Simulation summary

r2SCAN+rVV10 gives Na₂Te (111) covered by TiSi₂ (010) (Cmcm) (remark: this method failed a lab check: work of separation) a W_sep of 0.564 J m⁻².
r2SCAN+rVV10 gives CaF₂ (110) covered by RbCaF₃ (110) a W_sep of 0.784 J m⁻², a shortest nearest-neighbour distance across the interface of 2.25 Å and an interface dipole potential of 1.15 eV.
r2SCAN+rVV10 with HSE06 band edges predicts that F-43m BAs(110) on Fd-3m Si(111) has a valence band offset of BAs with respect to Si of -0.153 eV and a conduction band offset of BAs with respect to Si of 0.486 eV.
r2SCAN+rVV10 predicts that hexagonal Si₃N₄ (0001) covered by Al (111) (remark: this method failed a lab check: work of separation) has a W_sep of 2.62 J m⁻².
r2SCAN+rVV10 predicts that Nb₃Au (100) covered by Ca (100) has a W_sep of 2.28 J m⁻², a shortest nearest-neighbour distance across the interface of 2.94 Å and a contact potential across the interface of -1.71 eV.
r2SCAN+rVV10 with HSE06 band edges predicts that Co (0001) in contact with Ti-terminated tetragonal perovskite-structured PbTiO₃ (100) has an electron barrier height of 0.910 eV.
r²SCAN gives TaVCr (Imma) a K0 of 235 GPa.
r2SCAN+rVV10 with HSE06 band edges predicts that bcc W (110) on top of BeO (112̄0) (remark: this method failed a lab check: a barrier's change between two metals on one substrate) has an electron barrier height of 4.73 eV and a hole barrier height of 4.86 eV.
r2SCAN+rVV10 gives Be2SiC2 (P42/nmc) a theoretical electronic band gap of 1.19 eV.
r2SCAN+rVV10 predicts that I41/amd CaCrO4(100) on I41/amd LuVO4(100) has a W_sep of 1.31 J m⁻², a shortest nearest-neighbour distance across the interface of 2.29 Å and an interface dipole potential of -0.596 eV.
HSE06 with spin–orbit coupling predicts that the GaAsSb (93.75% Sb)/AlAs heterojunction on In₀.₄₇₅Al₀.₅₂₅As(001) has a conduction band offset of AlAs with respect to GaAs₀.₀₆₂₅Sb₀.₉₃₇₅ of -0.282 eV, a valence band offset of GaAs₀.₀₆₂₅Sb₀.₉₃₇₅ with respect to AlAs of 1.28 eV, a theoretical band gap Eg of GaAs₀.₀₆₂₅Sb₀.₉₃₇₅ of 0.668 eV and a theoretical band gap Eg of AlAs of 1.67 eV.
r2SCAN+rVV10 predicts that HfN (100) covered by ThP (100) has a W_sep of 1.38 J m⁻², a shortest nearest-neighbour distance across the interface of 2.68 Å and a contact potential across the interface of 0.719 eV.